{"formula": "triclinic MnFeO₃", "sg": "P-1, No. 2", "xc": "r2SCAN+U", "mass per unit volume [g/cm^3]": 5.17, "decomposition energy (negative if stable) [meV per atom]": 24, "measured": "MnFeO3 (bixbyite, Ia-3): density = 5.032 g/cm³ (X-ray)"}
{"formula": "Cu3TiTe4", "sg": "P-43m", "xc": "r2SCAN+rVV10", "mass per unit volume [g/cm^3]": 6.22, "decomposition energy (negative if stable) [meV per atom]": 8, "E_coh per atom [eV atom⁻¹]": 3.77, "density of states at the Fermi level [per eV per atom]": 0.85}
{"formula": "cristobalite-type boron arsenate", "xc": "r2SCAN", "mass per unit volume [g/cm^3]": 3.63, "decomposition energy (negative if stable) [meV per atom]": -60, "E_coh per atom [eV atom⁻¹]": 5.23, "measured": "density = 3.64 g/cm³"}
{"formula": "TiS3", "sg": "P21/m", "xc": "r2SCAN+rVV10", "mass per unit volume [g/cm^3]": 3.22, "decomposition energy (negative if stable) [meV per atom]": -25, "E_coh per atom [eV atom⁻¹]": 4.70, "measured": "density = 3.25 g/cm³ (x-ray)"}
{"formula": "orthorhombic K₂GeTe₄", "sg": "Pnma, No. 62", "xc": "r2SCAN", "mass per unit volume [g/cm^3]": 4.28, "decomposition energy (negative if stable) [meV per atom]": 15, "E_coh per atom [eV atom⁻¹]": 2.75, "measured": "K2GeTe4 (monoclinic): density = 4.19 g/cm³ (X-ray density from lattice parameters)"}
{"formula": "rhombohedral ZnSc₅N₆", "sg": "R3m, No. 160", "xc": "r2SCAN", "mass per unit volume [g/cm^3]": 4.49, "decomposition energy (negative if stable) [meV per atom]": 129, "E_coh per atom [eV atom⁻¹]": 5.89, "density of states at the Fermi level [per eV per atom]": 0.32}
{"formula": "GaHfNI", "sg": "Cmcm", "xc": "r2SCAN+rVV10", "mass per unit volume [g/cm^3]": 6.80, "decomposition energy (negative if stable) [meV per atom]": 91, "E_coh per atom [eV atom⁻¹]": 5.16, "density of states at the Fermi level [per eV per atom]": 0.12}
{"formula": "orthorhombic SmRhSe₃", "sg": "Pnma, No. 62", "xc": "r2SCAN", "mass per unit volume [g/cm^3]": 7.65, "decomposition energy (negative if stable) [meV per atom]": 18}